We ran DFT-HSE06 on BiSeO [I4/mmm] (at 2 GPa) and found that its unit cell dimension a is 3.953 Å, its unit-cell edge length c is 15.35 Å, its density is 8.418 g/cm^3, its nearest-neighbor distance averaged over all atoms is 2.333 Å, its min. Se–1NN distance is 2.322 Å and its maximum first-shell bond length around selenium is 2.322 Å.
We ran GW (G0W0 from PBEsol) on GaScNa2S4 [I-4] and found that its calculated minimum direct band gap is 4.776 eV.
We ran DFT-r2SCAN on Ga3AlAs2Sb2 [P3m1] (remark: without LO-TO splitting) and found that its highest optical phonon frequency at Γ is 354 cm⁻¹.
We ran DFT-r2SCAN on InPdCa2 [P4/mmm] and found that its softest optical mode frequency at q = 0 (negative if unstable) is 68.64 cm⁻¹.
When Sc2N [R-3m] is calculated with r2SCAN+D3(BJ), the softest optical mode frequency at q = 0 (negative if unstable) is 55.85 cm⁻¹.
We ran DFT-HSE06 on LiNbO3-type ZnTiO3 [R3c] and found that its calculated bandgap energy is 4.55 eV. Experimentally, ZnTiO3 (R-3) has a band gap of 3.06 eV.
When Sn2AuAg [P4/mmm] (on the lattice of AgInSn2) is calculated with DFT-PBEsol, the D(E) averaged from about 0.2 eV below to about 0.2 eV above E_F is 0.471 states/eV per atom.
We ran r2SCAN+D3(BJ)-ATM on SrTeSO6 [R3] and found that its V/N is 21.6 Å³ per atom.